Relaxed structures from a DFT study of SiH3SiHSiH3 adsorbed on Si-terminated C54-TiSi2(111) precovered with 15.4 F per nm²

They can include metastable forms and reference structures, such as a clean host or a free molecule. Learned potentials proposed many of the starting structures, and made any amorphous part.

A slab (F21H7Si51Ti24), relaxed in rev-vdW-DF2 with the first 30 atoms held:
103
Lattice="11.8869 0 0 -3.2621 11.4608 0 0 0 25" pbc="T T F"
Si 0.07 2.651 6
Si 6.014 2.651 6
Si 2.945 6.471 6
Si 8.889 6.471 6
Si -0.123 10.292 6
Si 5.82 10.292 6
Si 3.042 1.896 6.934
Si 8.986 1.896 6.934
Si -0.026 5.716 6.934
Si 5.917 5.716 6.934
Si 2.849 9.536 6.934
Si 8.792 9.536 6.934
Ti 5.072 0.384 7.256
Ti 11.016 0.384 7.256
Ti 2.004 4.204 7.256
Ti 7.947 4.204 7.256
Ti -1.065 8.024 7.256
Ti 4.879 8.024 7.256
Ti -0.968 3.448 8.19
Ti 4.975 3.448 8.19
Ti 1.907 7.269 8.19
Ti 7.85 7.269 8.19
Ti -1.162 11.089 8.19
Ti 4.782 11.089 8.19
Si 1.062 1.936 8.512
Si 7.005 1.936 8.512
Si 3.937 5.757 8.512
Si 9.88 5.757 8.512
Si 0.868 9.577 8.512
Si 6.812 9.577 8.512
Si 3.978 1.166 9.413
Si 9.953 1.204 9.4
Si 0.904 5.037 9.389
Si 6.904 5.048 9.423
Si -2.165 8.842 9.398
Si 3.843 8.844 9.408
Si 2.834 3.49 9.623
Si 8.835 3.46 9.607
Si -0.224 7.322 9.648
Si 5.792 7.282 9.707
Si 2.69 11.104 9.702
Si 8.618 11.107 9.683
Si 2.946 6.532 10.649
Si 0.03 2.692 10.706
Si 5.994 2.682 10.689
Si 8.82 6.467 10.731
Si -0.183 10.286 10.77
Si 5.789 10.327 10.79
Ti 1.985 1.122 11.006
Ti 7.943 1.162 10.96
Ti -1.03 4.979 10.99
Ti 4.891 4.993 10.981
Ti 1.868 8.822 10.975
Ti 7.768 8.773 11.01
Si 3.88 2.712 11.718
Ti 7.845 4.176 11.831
Si 9.82 2.694 11.926
Ti 1.873 4.22 11.917
Si 0.951 6.594 11.879
Ti 4.847 0.353 11.981
Ti 10.878 0.395 11.967
Ti -1.244 7.902 11.993
Ti 4.726 7.986 11.953
Si -2.21 10.338 12.035
Si 3.754 10.413 12.094
Si 6.855 6.498 12.217
Si 7.29 1.701 13.366
F 10.486 2.005 13.361
F -0.889 4.851 13.367
Si 4.433 5.346 13.378
F 1.524 5.831 13.353
Si 1.321 9.062 13.424
Si 7.245 9.214 13.457
Si 1.766 1.574 13.567
Si 9.38 5.236 13.611
F 9.729 6.907 13.645
F 1.458 3.269 13.712
F 7.032 3.359 13.675
F 3.96 6.985 13.665
F -1.908 10.179 13.659
F 5.695 1.312 13.757
F -0.175 8.411 13.847
F 5.651 8.822 13.797
F 3.833 10.49 13.751
F 0.965 10.676 13.755
F 7.074 10.889 13.752
F 6.907 6.507 13.914
F 3.083 1.536 14.505
F 0.638 1.082 14.598
F 8.062 1.359 14.72
F 2.107 8.639 14.748
F 7.939 8.816 14.837
F 9.228 4.942 15.174
Si 4.424 4.68 15.65
H 4.875 3.257 15.697
H 1.288 3.966 16.18
H 1.807 6.358 16.275
H 5.474 7.546 16.452
Si 2.283 4.986 16.607
H 7.268 5.871 16.62
Si 5.828 6.154 16.846
H 2.506 4.88 18.08
H 5.485 5.945 18.285

A slab (F21H7Si51Ti24), relaxed in rev-vdW-DF2 with the first 30 atoms held:
103
Lattice="11.8869 0 0 -3.2621 11.4608 0 0 0 25" pbc="T T F"
Si 0.07 2.651 6
Si 6.014 2.651 6
Si 2.945 6.471 6
Si 8.889 6.471 6
Si -0.123 10.292 6
Si 5.82 10.292 6
Si 3.042 1.896 6.934
Si 8.986 1.896 6.934
Si -0.026 5.716 6.934
Si 5.917 5.716 6.934
Si 2.849 9.536 6.934
Si 8.792 9.536 6.934
Ti 5.072 0.384 7.256
Ti 11.016 0.384 7.256
Ti 2.004 4.204 7.256
Ti 7.947 4.204 7.256
Ti -1.065 8.024 7.256
Ti 4.879 8.024 7.256
Ti -0.968 3.448 8.19
Ti 4.975 3.448 8.19
Ti 1.907 7.269 8.19
Ti 7.85 7.269 8.19
Ti -1.162 11.089 8.19
Ti 4.782 11.089 8.19
Si 1.062 1.936 8.512
Si 7.005 1.936 8.512
Si 3.937 5.757 8.512
Si 9.88 5.757 8.512
Si 0.868 9.577 8.512
Si 6.812 9.577 8.512
Si 3.953 1.135 9.391
Si 9.941 1.23 9.389
Si 6.88 5.034 9.397
Si 0.85 5.064 9.393
Si 3.838 8.795 9.422
Si -2.163 8.865 9.379
Si 8.814 3.5 9.648
Si 2.794 3.59 9.601
Si 8.599 11.116 9.646
Si -0.22 7.348 9.662
Si 5.818 7.266 9.728
Si 2.676 11.105 9.664
Si 6.057 2.612 10.638
Si 2.985 6.49 10.722
Si 8.881 6.518 10.695
Si -0.155 10.297 10.729
Si 5.855 10.31 10.728
Si 0.041 2.718 10.752
Ti 4.962 4.923 10.95
Ti 1.933 1.081 10.972
Ti 7.967 1.084 10.955
Ti -1.064 4.961 11.048
Ti 1.828 8.772 10.97
Ti 7.771 8.774 10.974
Si 3.865 2.573 11.504
Si 3.717 10.305 11.775
Si 9.803 2.675 11.926
Si 0.905 6.538 11.868
Si -2.22 10.325 11.916
Ti 4.92 0.308 11.982
Ti 10.898 0.391 11.951
Ti 1.999 4.216 11.998
Ti 7.755 4.204 11.975
Ti 4.787 7.947 11.975
Ti -1.18 7.994 12.034
Si 6.93 6.619 12.158
F 5.775 4.26 12.978
Si 7.471 1.367 13.408
F 10.485 2.013 13.38
F 1.354 5.837 13.36
Si 7.179 9.256 13.367
F -1.75 9.703 13.429
Si 1.837 1.542 13.515
F -1.017 4.867 13.469
Si 1.449 9.08 13.457
Si 9.296 5.408 13.645
F 5.812 1.275 13.73
F 1.387 3.177 13.736
F 3.552 4.735 13.654
Si 4.916 5.743 13.739
F 9.77 7.035 13.671
F 0.948 10.684 13.706
F 3.937 7.154 13.775
F 5.552 9.094 13.757
F 7.241 10.904 13.79
F 7.674 2.936 13.963
F 0.135 8.273 14.062
F 3.204 1.592 14.381
F 0.819 0.86 14.56
F 8.027 0.535 14.659
F 7.816 8.644 14.706
F 2.447 8.999 14.709
F 9.051 5.198 15.215
Si 5.497 5.491 16.011
H 6.435 4.328 16.064
H 2.963 3.558 16.406
H 2.39 5.934 16.441
H 5.638 8.601 16.686
Si 3.38 4.907 16.881
H 7.788 7.469 17.099
Si 6.308 7.365 17.177
H 3.474 4.914 18.371
H 5.903 7.122 18.595

A slab (F21Si48Ti24), relaxed in rev-vdW-DF2 with the first 30 atoms held:
93
Lattice="11.8869 0 0 -3.2621 11.4608 0 0 0 25" pbc="T T F"
Si 0.07 2.651 6
Si 6.014 2.651 6
Si 2.945 6.471 6
Si 8.889 6.471 6
Si -0.123 10.292 6
Si 5.82 10.292 6
Si 3.042 1.896 6.934
Si 8.986 1.896 6.934
Si -0.026 5.716 6.934
Si 5.917 5.716 6.934
Si 2.849 9.536 6.934
Si 8.792 9.536 6.934
Ti 5.072 0.384 7.256
Ti 11.016 0.384 7.256
Ti 2.004 4.204 7.256
Ti 7.947 4.204 7.256
Ti -1.065 8.024 7.256
Ti 4.879 8.024 7.256
Ti -0.968 3.448 8.19
Ti 4.975 3.448 8.19
Ti 1.907 7.269 8.19
Ti 7.85 7.269 8.19
Ti -1.162 11.089 8.19
Ti 4.782 11.089 8.19
Si 1.062 1.936 8.512
Si 7.005 1.936 8.512
Si 3.937 5.757 8.512
Si 9.88 5.757 8.512
Si 0.868 9.577 8.512
Si 6.812 9.577 8.512
Si 3.957 1.143 9.398
Si 9.944 1.228 9.386
Si 6.891 5.027 9.415
Si 0.869 5.053 9.387
Si 3.835 8.817 9.408
Si -2.177 8.859 9.388
Si 2.803 3.546 9.59
Si 8.84 3.479 9.631
Si 8.604 11.125 9.646
Si -0.225 7.34 9.672
Si 5.793 7.262 9.709
Si 2.67 11.12 9.661
Si 0.03 2.681 10.712
Si 6.059 2.691 10.726
Si 2.983 6.516 10.708
Si 8.894 6.497 10.719
Si -0.155 10.286 10.73
Si 5.859 10.332 10.73
Ti 1.953 1.074 10.978
Ti 7.962 1.12 10.962
Ti -1.035 4.949 11.02
Ti 4.916 4.95 10.956
Ti 7.742 8.734 10.997
Ti 1.836 8.782 10.969
Si 3.859 2.624 11.565
Si 3.715 10.358 11.768
Si 9.83 2.674 11.948
Ti 1.884 4.171 11.932
Ti 7.876 4.219 11.871
Si 0.945 6.543 11.889
Ti 4.776 8.031 11.94
Si -2.225 10.295 11.906
Ti 4.891 0.315 11.98
Ti 10.923 0.385 11.964
Si 6.826 6.495 12.147
Ti -1.171 7.963 12.054
F 1.576 5.768 13.329
Si 7.347 1.599 13.354
F 10.541 1.984 13.369
Si 1.447 9.059 13.442
Si 7.162 9.245 13.397
F -1.768 9.663 13.425
Si 1.871 1.529 13.52
F -0.901 4.86 13.463
Si 9.382 5.316 13.637
F 1.499 3.199 13.733
F 7.174 3.239 13.745
F 4.725 4.607 13.659
F 9.771 6.97 13.683
F 5.504 9.129 13.737
F 0.944 10.648 13.719
F 5.754 1.221 13.754
F 7.233 10.894 13.799
Si 5.414 6.048 13.937
F 4.085 7.014 13.891
F 0.143 8.236 14.058
F 3.214 1.542 14.416
F 0.807 0.889 14.541
F 8.093 1.062 14.661
F 2.481 8.932 14.658
F 7.735 8.614 14.751
F 9.118 5.051 15.189
F 5.899 6.05 15.439
